{"compound": "Zn-Ni-Pd compound ZnNiPd6", "space_group": "P4/mmm, no. 123", "method": "DFT-r2SCAN", "D_calc [g/cm^3]": 11.05, "mean nearest-neighbor separation [Å]": 2.709, "a [Å]": 3.863, "c-axis lattice parameter [Å]": 7.681, "average Ni-site bond length (12 nearest neighbors) [Å]": 2.711}
{"compound": "Sc-Pt-Ga compound ScPt2Ga", "space_group": "P4/mmm, no. 123", "method": "DFT-PBEsol", "D_calc [g/cm^3]": 13.13, "mean nearest-neighbor separation [Å]": 2.748, "a [Å]": 3.352, "c-axis lattice parameter [Å]": 5.683, "average Ga-site bond length (10 nearest neighbors) [Å]": 2.757}
{"compound": "Fe-Pd-Cu compound FePd6Cu", "space_group": "P4/mmm, no. 123", "method": "DFT-PBEsol", "D_calc [g/cm^3]": 11.33, "mean nearest-neighbor separation [Å]": 2.689, "a [Å]": 3.823, "c-axis lattice parameter [Å]": 7.598, "average Pd-site bond length (12 nearest neighbors) [Å]": 2.698}
{"compound": "Ta-Ru-Al compound TaRuAl", "space_group": "Amm2, no. 38", "method": "DFT-r2SCAN", "D_calc [g/cm^3]": 11.12, "mean nearest-neighbor separation [Å]": 2.606, "a [Å]": 8.057, "unit-cell parameter b [Å]": 5.211, "c-axis lattice parameter [Å]": 8.793, "mean distance between the Ta site and its first-shell neighbors [Å]": 2.995}
{"compound": "ordered In0.5Ga0.5P0.25Sb0.75", "space_group": "P3m1, no. 156", "method": "DFT-r2SCAN", "D_calc [g/cm^3]": 5.333, "mean nearest-neighbor separation [Å]": 2.652, "a [Å]": 4.361, "c-axis lattice parameter [Å]": 14.47, "average P-site bond length (4 nearest neighbors) [Å]": 2.585}
{"compound": "Sb2RuFeO6", "space_group": "P4/mmm, no. 123", "method": "DFT-r2SCAN", "D_calc [g/cm^3]": 6.901, "mean nearest-neighbor separation [Å]": 2.107, "a [Å]": 5.551, "c-axis lattice parameter [Å]": 3.876, "average Sb-site bond length (12 nearest neighbors) [Å]": 2.764}
{"compound": "ordered W0.75Mo0.25N", "space_group": "Pmm2, no. 25", "method": "DFT-r2SCAN", "D_calc [g/cm^3]": 14.26, "mean nearest-neighbor separation [Å]": 2.168}
{"compound": "Ca-La-Au-Ga compound CaLaAuGa", "space_group": "P4/nmm, no. 129", "method": "DFT-r2SCAN", "D_calc [g/cm^3]": 7.265, "mean nearest-neighbor separation [Å]": 3.190}
{"compound": "hafnium niobium sulfide Hf3NbS8", "space_group": "R-3m, no. 166", "method": "rev-vdW-DF2", "D_calc [g/cm^3]": 5.653, "mean nearest-neighbor separation [Å]": 2.509, "a [Å]": 7.095, "c-axis lattice parameter [Å]": 17.89, "average Nb-site bond length (6 nearest neighbors) [Å]": 2.494}
{"compound": "Fe2PdNi9", "space_group": "P4/mmm", "method": "DFT-PBEsol", "D_calc [g/cm^3]": 9.479, "mean nearest-neighbor separation [Å]": 2.449, "a [Å]": 3.525, "c-axis lattice parameter [Å]": 10.52, "average Pd-site bond length (12 nearest neighbors) [Å]": 2.534}
{"compound": "calcium platinum palladium germanide CaPtPdGe2", "space_group": "I-4m2, no. 119", "method": "DFT-r2SCAN", "D_calc [g/cm^3]": 8.586, "mean nearest-neighbor separation [Å]": 2.661, "a [Å]": 4.320, "c-axis lattice parameter [Å]": 10.09, "average Pt-site bond length (4 nearest neighbors) [Å]": 2.500}
{"compound": "LuPt7", "space_group": "Fm-3m", "method": "DFT-r2SCAN", "D_calc [g/cm^3]": 19.97, "mean nearest-neighbor separation [Å]": 2.829, "a [Å]": 8.002, "average Lu-site bond length (12 nearest neighbors) [Å]": 2.829}
{"compound": "Y-V-Co compound Y2VCo2", "space_group": "Immm, no. 71", "method": "DFT-r2SCAN", "D_calc [g/cm^3]": 6.333, "mean nearest-neighbor separation [Å]": 2.543, "a [Å]": 3.684, "unit-cell parameter b [Å]": 5.519, "c-axis lattice parameter [Å]": 8.941, "average V-site bond length (4 nearest neighbors) [Å]": 2.298}
{"compound": "Ga4N2PSb", "space_group": "R3m, no. 160", "method": "r2SCAN+rVV10", "D_calc [g/cm^3]": 5.556, "mean nearest-neighbor separation [Å]": 2.137, "a [Å]": 3.283, "c-axis lattice parameter [Å]": 44.16, "mean distance between the Ga site and its first-shell neighbors [Å]": 2.064}
{"compound": "ordered Zr0.75Ti0.25Sb", "space_group": "P-6m2, no. 187", "system": "ordered, space group P-6m2, 0% unlike pairs", "method": "DFT-r2SCAN", "D_calc [g/cm^3]": 6.949, "mean nearest-neighbor separation [Å]": 2.857, "a [Å]": 4.083, "c-axis lattice parameter [Å]": 26.77}
{"compound": "BAlPSb", "space_group": "Pmm2, no. 25", "method": "DFT-r2SCAN", "D_calc [g/cm^3]": 4.189, "mean nearest-neighbor separation [Å]": 2.168}
{"compound": "scandium nickel oxide ScNiO3", "space_group": "Pnma, no. 62", "method": "DFT-r2SCAN", "remark": "doubtful: the cells may be in different spin or electronic states, so their differences needn't come from the stated change", "D_calc [g/cm^3]": 5.276, "mean nearest-neighbor separation [Å]": 1.947, "a [Å]": 5.346, "unit-cell parameter b [Å]": 7.224, "c-axis lattice parameter [Å]": 4.943, "average Sc-site bond length (8 nearest neighbors) [Å]": 2.274}
{"compound": "Co-Sn-Pb compound Co2Sn3Pb", "space_group": "Fmm2, no. 42", "method": "DFT-r2SCAN", "D_calc [g/cm^3]": 10.10, "mean nearest-neighbor separation [Å]": 2.723, "a [Å]": 5.491, "unit-cell parameter b [Å]": 9.083, "c-axis lattice parameter [Å]": 8.983, "average Co-site bond length (10 nearest neighbors) [Å]": 2.747}
{"compound": "Au-Li-Cu compound Au9Li2Cu", "space_group": "Cmmm, no. 65", "method": "DFT-r2SCAN", "D_calc [g/cm^3]": 15.88, "mean nearest-neighbor separation [Å]": 2.726, "a [Å]": 4.000, "unit-cell parameter b [Å]": 12.05, "c-axis lattice parameter [Å]": 8.031, "average Li-site bond length (12 nearest neighbors) [Å]": 2.750}
{"compound": "B4P3Bi", "space_group": "I-42m, no. 121", "method": "DFT-r2SCAN", "D_calc [g/cm^3]": 5.353, "mean nearest-neighbor separation [Å]": 2.011, "a [Å]": 4.756, "c-axis lattice parameter [Å]": 9.467, "average B-site bond length (4 nearest neighbors) [Å]": 2.065}
{"compound": "V-Ni compound V2Ni7", "space_group": "C2/m, no. 12", "method": "DFT-r2SCAN", "D_calc [g/cm^3]": 8.535, "mean nearest-neighbor separation [Å]": 2.301, "a [Å]": 4.368, "unit-cell parameter b [Å]": 8.024, "c-axis lattice parameter [Å]": 6.096, "conventional unit cell angle β [°]": 111.0}
{"compound": "Pt-Ni-Zn compound Pt2NiZn", "space_group": "I4/mmm, no. 139", "system": "AFM stacking of FM (110) layers", "method": "DFT-r2SCAN", "D_calc [g/cm^3]": 15.63, "mean nearest-neighbor separation [Å]": 2.645}
{"compound": "niobium zirconium carbide Nb4ZrC3", "space_group": "P63/mmc, no. 194", "method": "DFT-r2SCAN", "D_calc [g/cm^3]": 7.485, "mean nearest-neighbor separation [Å]": 2.322, "a [Å]": 3.151, "c-axis lattice parameter [Å]": 25.74, "average Zr-site bond length (12 nearest neighbors) [Å]": 3.168}
{"compound": "beryllium aluminum phosphide BeAl2P2", "space_group": "P63/mmc, no. 194", "method": "DFT-r2SCAN", "D_calc [g/cm^3]": 2.434, "mean nearest-neighbor separation [Å]": 2.400, "a [Å]": 3.580, "c-axis lattice parameter [Å]": 15.36, "average Be-site bond length (6 nearest neighbors) [Å]": 2.476}